Computed values

1. Rh4TiMg3 [R-3m], neutral antisite rhodium on the titanium sublattice, 32-atom supercell, referenced to the pure elements: r²SCAN+rVV10 (remark: doubtful: it includes the strain energy of another functional's geometry) formation energy E_f 3.2 eV
2. CuAg7 [Cmmm], neutral silver vacancy (next to 12 Ag), 32-atom supercell, Ag-rich conditions: DFT-HSE06 (remark: doubtful: it includes the strain energy of another functional's geometry) formation energy E_f 0.8 eV
3. double perovskite InOsCa2O6, neutral antisite calcium on the indium sublattice, 40-atom supercell, referenced to the pure elements: DFT-r2SCAN (remark: not the ground state) formation energy E_f -2.4 eV
4. Ir3HfB4 [P-3], neutral iridium vacancy, 48-atom supercell, referenced to the pure elements: rev-vdW-DF2 (remark: doubtful: it includes the strain energy of another functional's geometry) formation energy E_f 2.5 eV
5. ZnCuIrY3Mg3 [P3], neutral interstitial carbon atom, 27-atom supercell, referenced to the pure elements: DFT-r2SCAN formation energy E_f 0.6 eV
6. Ga4NP2As [P-4m2], neutral antisite gallium on the arsenic sublattice, 32-atom supercell, referenced to the pure elements: PBEsol+D3 (remark: doubtful: it includes the strain energy of another functional's geometry) formation energy E_f 1.5 eV
7. Mo3Nb2 [R-3m], neutral interstitial boron atom, 35-atom supercell, Nb-rich conditions: DFT-r2SCAN formation energy E_f 1.2 eV
8. AlGa5InSb7 [Cm], neutral antisite antimony on the gallium sublattice (site 4 of 5), 28-atom supercell, referenced to the pure elements: optB88-vdW (remark: doubtful: it includes the strain energy of another functional's geometry) formation energy E_f 1.9 eV
9. SnGaCu2La [P4/nmm], neutral antisite copper on the lanthanum sublattice, 30-atom supercell, referenced to the pure elements: r²SCAN+SOC (remark: doubtful: it includes the strain energy of another functional's geometry) formation energy E_f 4.2 eV
10. ordered Mg0.5Zn0.5Sc [P4mm], neutral zinc vacancy, 32-atom supercell, referenced to the pure elements: DFT-HSE06 (remark: doubtful: it includes the strain energy of another functional's geometry) formation energy E_f 1.4 eV
11. GeSi2C3 [Cm], neutral antisite germanium on the carbon sublattice (site 1 of 3), 54-atom supercell, referenced to the pure elements: DFT (LDA) (remark: doubtful: it includes the strain energy of another functional's geometry) formation energy E_f 1.2 eV
12. AlRh7 [Fm-3m], neutral rhodium vacancy (next to 12 Rh), 32-atom supercell, Al-rich conditions: DFT-HSE06 (remark: doubtful: it includes the strain energy of another functional's geometry) formation energy E_f 2.2 eV